Calculated properties

crystal & method & remark & log10 k_fwd (s⁻¹) at 200 °C & log10 k_fwd (s⁻¹) at 300 °C & log10 k_fwd (s⁻¹) at 400 °C \\
\hline
bond-breaking step that turns adsorbed SiHCl2 into adsorbed SiCl2 plus hydrogen adatom on Co/Si-terminated CoSi(100) & harmonic transition-state theory on optB88-vdW//rev-vdW-DF2 & the same calculation in rev-vdW-DF2 missed its lab check on barriers & 10.8 & 11.3 & 11.7 \\